* amorphous SiO2 with 4.1 F per nm², etch step (*O)SiF3 + NF3(g) → *ONF2 + SiF4(g) (NF3 breaking the last Si-O back bond; once the site has reacted with 1 HF), at the Si that starts bonded to F at 1.56, F at 1.57, F at 1.57 and O at 1.61 Å, whose 1.61 Å bond breaks, 1.45 nm² cell: HSE06-D3(BJ)//r2SCAN+rVV10 with a ωB97M-V cluster correction (remark: not checked against measurements; one patch of a glass that a learned potential made; one site of one small amorphous model; the surface is metastable, as it has a lower form) ΔE_ads prior to reaction (< 0 when bound) -0.12 eV, energy of the separated products relative to the separated reactants -0.11 eV, energy change on forming the adsorbed products from the separated reactants -0.42 eV
* Si(110) surface with each topmost Si atom bonded to one H atom, etch step H2O2(g) → H2O (near the surface, with no covalent bond to it) + O (on the site's own Si and its neighbour Si), with the surface's Si-Si parted (the first reaction of H2O2 near the Si-Si back bond of (*Si)(*SiH)SiF2; once the site has reacted with 1 HF), simulation box with 1.25 nm² in-plane area: HSE06-D3(BJ)//r2SCAN+rVV10 (remark: not checked against measurements) ΔE_ads prior to reaction (< 0 when bound) -0.28 eV, product energy relative to the separated reactants -5.47 eV